First-principles data

formula  symmetry  case  method  remark  result
F-modified Si(100) (13.5 F nm⁻² added to the bare p(2×2) buckled-dimer reconstruction)  -  one impact of a neutral 25 eV Kr atom, normal incidence, impact parameters 0.72 Å to F (1.0 Å above the surface) and 1.81 Å to Si (0.2 Å below), slab at 0 K, depth measured from the topmost host atom, positive inward  r2SCAN molecular dynamics  the total energy wasn't well conserved; one trajectory, not a mean  kinetic energy of the projectile (at 55.9 fs) 6.09 eV; kinetic energy of the projectile (at 76.8 fs) 2.42 eV; kinetic energy of the projectile (at 235.9 fs) 1.31 eV; kinetic energy of the projectile (at 337 fs) 2.14 eV; kinetic energy of the projectile (at 421 fs) 2.09 eV; kinetic energy of the projectile (at 541 fs) 2.13 eV
the reaction MoHCp(CO)3* → MoH(CO)3* + (Cp)* on Mo(110) precovered with 11.4 O per nm²  -  1.75 nm² cell  RPBE//rev-vdW-DF2  the layer has a lower arrangement that the search missed; the barrier may be far too high, as the path may not begin at the reactant's lowest pose; the layer rearranges into a higher form than its reference, and a lower one may exist; DFT didn't follow the whole path  energy of the transition state relative to the gas-phase reactant 4.26 eV
non-crystalline HfO₂ carrying 6.7 OH per nm² of surface  -  Cl atom (bonded to Si; accepting an H bond from O) of intact adsorbed SiMeCl3, adsorbate coverage of 0.84 per nm²  PBEsol ΔSCF on r2SCAN+rVV10 geometries  its lab check passed, but had no case like this; one small patch, and a learned potential made the glass; at best metastable, as a reacted form is lower; a bond of the surface opens  core-level Cl 2p3/2 binding energy (from the vacuum level of the adsorbate-free surface, calibrated to one measured line) 204.29 eV
amorphous gallium-zinc oxide (1:1 Ga:Zn)  -  Zn atom (bonded to 4 O; 3.06 Å from the defect) at interstitial H (charge +1; as a hydroxyl; nearest metals Ga at 2.4 Å, Zn at 2.5 Å, Ga at 2.6 Å, Zn at 3.1 Å and Zn at 3.1 Å)  HSE06 on r2SCAN geometries  such values missed their lab check; a learned potential made the glass; includes a lasting rearrangement of the glass; the sign means little, as η is near 1  quadrupole coupling C_Q of ⁶⁷Zn -24.2 MHz
α-cristobalite SiO₂(101) surface with 4.9 single silanol groups per nm²  -  band of the Si-O stretch of O bonded to Hf and Si (mixed with the umbrella of SiH3 bonded to O; antisymmetric Hf-O stretch of O bonded to Hf and Si; the lower in wavenumber of 2 such; one mode per cell) at the reacting site after the step Hf-O-H* + SiH3(NiPr2) → Hf-O-SiH3* + HNiPr2 (earlier: HfCl4 binds at O-H and loses Cl as HCl, then H2O replaces the grafted group's Cl with OH, releasing HCl (three times)), cell area 1.6 nm²  GGA-PBEsol  not checked against measurements; the product may have lower forms  infrared intensity (per cell, field normal to the surface) 490 km/mol
reaction Cu(C2H4)* → Cu* + C2H4* on Al/Cu-terminated η2-CuAl(001) (axes b < c < a)  -  -  rev-vdW-DF2  -  Cu-C distance in the transition state (breaking bond) 2.93 Å; magnitude of the transition state's imaginary frequency (rigid slab) 37 cm-1; net Bader charge on the adsorbate in the transition state -1.61 e; zero-point correction to the forward barrier -0.02 eV
tetragonal Al₃Hf  No. 139  unsupported 2.35-nm-thick nanosheet with (112) faces, made, Al3Ti-type (D0₂₂), 10 atomic layers, at 300 K, current direction [111̄]  RPBE on rescaled r2SCAN geometries  not checked against measurements  ballistic conductance per width (Fermi level shifted by -0.2 eV) 10.9 G₀/nm; ballistic conductance per width (Fermi level shifted by -0.1 eV) 10.9 G₀/nm; ballistic conductance per width (Fermi level shifted by +0.1 eV) 10.0 G₀/nm; ballistic conductance per width (Fermi level shifted by +0.2 eV) 9.08 G₀/nm
amorphous SiO₂ with a monoclinic HfO₂(001) overlayer  -  added F atom (bonded to 2 Hf at 2.06 to 2.08 Å with an angle of 149°; 0.8 Å into the monoclinic HfO2 from the interface) at an O vacancy with added 2 F (charge -2; 0.2 Å into the amorphous SiO2 from the interface) in a stack  HSE06 ΔSCF  atoms' shifts narrowly missed their lab check; one small model of the interface; atoms move off their sites  core-level F 1s binding energy (from the valence band maximum of monoclinic HfO2, calibrated to one measured line) 681.64 eV
clean Cu(111) surface  -  surface Cu atom (bonded to 9 Cu, and to Ru of the adsorbate; level with the adsorbate-free surface's top heavy atom) beside intact adsorbed RuCpEt(CO)2, adsorbate coverage of 1.14 per nm²  r2SCAN+rVV10  -  shortest bond length Cu-Cu 2.50 Å; longest bond length Cu-Cu 2.53 Å; bond length Cu-Ru (to the adsorbate) 3.01 Å
amorphous GeSe  -  reaction Ge-Ge + H2O → Ge-OH + H-Ge of one molecule with one Ge-Ge bond, at one 2.65 Å bond picked for a low transition state, with the attacked Ge bonded to 2 Se and 2 Ge, and the leaving Ge to 2 Se and 2 Ge at angles of 99°, 108° and 140° to the bond  rev-vdW-DF2 on r2SCAN+rVV10 geometries  the same calculation in r2SCAN+rVV10 missed its lab check on reaction energies; a learned potential made the glass  reaction energy (from the free gas and the empty glass, negative if favourable) 0.85 eV
clean α-Al₂O₃(0001) slab  -  C atom (bonded to 3 H and Si; one of 6 alike) of intact adsorbed SiMe3(NHSiMe3), adsorbate coverage of 0.73 per nm²  PBEsol ΔSCF on r2SCAN+rVV10 geometries  not checked against measurements  core-level C 1s binding-energy shift (relative to C bonded to 3 H and Si in gaseous SiMe3(NHSiMe3)) -0.35 eV
amorphous In2O3  -  In atom (bonded to 6 O; 3.93 Å from the defect) at interstitial H (charge -1; as a hydroxyl; nearest metals In at 2.7 Å, In at 2.8 Å, In at 2.9 Å, In at 3.2 Å and In at 3.7 Å)  HSE06 on r2SCAN geometries  such values missed their lab check, which had only other elements; a learned potential made the glass; metals trap two of the electrons, and in HSE06 such forms are almost never as stable as charge +1  quadrupole coupling C_Q of ¹¹⁵In 177 MHz
gaseous SiHEt3  -  name: triethylsilane  binary-encounter-Bethe (BEB) theory on G0W0 levels//ωB97X-D3(BJ)  not checked against measurements  total electron-impact ionization cross section at 100 eV 21.4 Å²; total electron-impact ionization cross section at 200 eV 16.5 Å²; total electron-impact ionization cross section at 500 eV 9.50 Å²; total electron-impact ionization cross section at 1000 eV 5.70 Å²
W2C  P-31m  N trapped at a vacancy of W, N next to 5 W and 2 C  r²SCAN  -  Bader charge of N -1.45 e; Bader volume of N 9.5 Å³
wurtzite ZnO  P63mc  interstitial N, charge 0, spin 1/2, about Cs symmetry, nucleus: Zn with 4 O at 1.93 to 1.97 Å, 2.69 Å from the atom with the most spin, mean of 2 alike  PBEsol on HSE06 geometries  the isotropic part lacks core polarization  isotropic ⁶⁷Zn hyperfine coupling a 15.8 MHz; axial ⁶⁷Zn hyperfine coupling b (A∥ = a + 2b) 2.95 MHz
amorphous indium-gallium oxide (1:2 In:Ga)  -  In atom (bonded to 5 O at 2.03 to 2.23 Å), pristine, quenched model 7  r²SCAN  such values missed their lab check, which had only other elements; a learned potential made the glass  quadrupole coupling C_Q of ¹¹⁵In -288 MHz; field-gradient asymmetry η 0.76